TaNbAs2O10 [Pm, no. 6] / rVV10 / computed widest DOS gap near the Fermi level EF 1.319 eV / computed gap between the highest occupied and lowest unoccupied levels 1.319 eV
FeCo4 [I4/mmm, no. 139], neutral cobalt vacancy (V_Co) (next to 8 Co and 4 Fe), Co-rich case, periodic cell with 25 atoms / MACE-MPA-0 (machine-learned potential) / defect formation energy 1.72 eV
Ga2NAs [P3m1, no. 156], (11-20) surface plane, 5.4 Å thick / PW91 / electron affinity 4.40 eV
AgCoGaO3 [Pmn21, no. 31] / r²SCAN (remark: doubtful: it includes the strain energy of another functional's geometry) / heat of formation -1.12 eV/atom
In2SnPb [I-42d, no. 122] / rev-vdW-DF2 / D(E) averaged from about 0.4 eV below to about 0.4 eV above EF 0.533 states/eV per atom
Au, (111) surface plane, 14.1 Å thick / PBE+D3 / D(E) averaged from about 0.2 eV below to about 0.2 eV above EF 0.297 states/eV per atom
In3AlGa2P5As [P1] / LDA / CBM effective mass 0.07 mₑ
rhombohedral Sb, (0001) surface plane, 7.4 Å thick / LDA (remark: doubtful: it includes the strain energy of another functional's geometry) / surface energy per unit area 0.35 J/m2
Cu2TlTe2 [I4/mmm, no. 139], (100) surface plane, 5.9 Å thick / GGA-PBE (remark: doubtful: it includes the strain energy of another functional's geometry) / surface energy per unit area 0.23 J/m2
NbSSe, phosphorus-on-selenium substitution (P_Se) in a sheet, with 25% phosphorus / r²SCAN / thickness d from the bottommost to the topmost atom 3.299 angstrom / average distance from the dopant site to its 3 nearest neighbors 2.452 angstrom / areal strain based on area per atom 0.017 %
BiSeI [Pnma, no. 62], (010) surface plane, 8.4 Å thick / r²SCAN / IP 6.09 eV [measured: BiSeI (Pnma): ionisation energy = 6.3 eV (approximate, BiOI contamination on sample surface)]
BaCaW2O8 [I-4, no. 82] / r²SCAN / B0 71 GPa
PbTa2SiC2Ge2 [P2, no. 3] / PET-MAD-S 1.6 (machine-learned potential) / Debye temperature (elastic) 220.8 K
vacancy-ordered double perovskite Rb2WCl6 [Fm-3m, no. 225], neutral rubidium vacancy (V_Rb), calculated in a cell of 36 atoms / r²SCAN / average displacement of first-nearest-neighbor atoms away from the defect site 0.018 angstrom / maximum atomic displacement in the host lattice 0.035 angstrom
GeSb2Se4 [R3m], sheet, 1 layer / LDA (remark: doubtful) / IP 4.90 eV
cadmoselite (CdSe), (10-10) surface plane, 14.9 Å thick / GGA-PBEsol / electron affinity 4.67 eV [measured: CdSe (P63mc): electron affinity = 4.95 eV (approximate value)]
ordered Ti0.5Zr0.5, (100) surface slab, thickness ≈ 8 Å, indexed as {11-20} in the underlying hexagonal cell, Ga substituted for the outermost Ti / RPBE (remark: doubtful) / work function φ 3.26 eV
CoNi3Ge2Si2 [Pm, no. 6] / GGA-PBEsol / mean atomic volume 12.6 Å³ per atom
ordered Mg0.5Zn0.5 [Amm2, no. 38] / PET-OMat-S (machine-learned potential) (remark: doubtful: it relaxed to a cell whose proportions differ from the given one's by over 8%) / mean atomic volume 18.3 Å³ per atom
rutile VO2 [P42/mnm, no. 136], (100) surface plane, 4.5 Å thick / vdW-DF2 / D(E) averaged from about 0.2 eV below to about 0.2 eV above EF 0.376 states/eV per atom / spin polarization ratio near the Fermi energy 99.65 % / max. atomic spin moment ms 1.033 μ_B
ordered Cd0.2Hg0.8S [Imm2, no. 44] / HSE / computed band gap 0.70 eV
AgTlTe [Pnma, no. 62], (010) surface plane, 4.8 Å thick / GGA-PBEsol / surface energy per unit area 0.30 J/m2
Hf4CN3 [Pm-3m, no. 221] / LDA / mean atomic volume 11.3 Å³ per atom
ordered Sn0.5Si0.5O2 [Pmn21, no. 31], (100) surface plane, 8.9 Å thick / HSE06@PBE / electron affinity 5.54 eV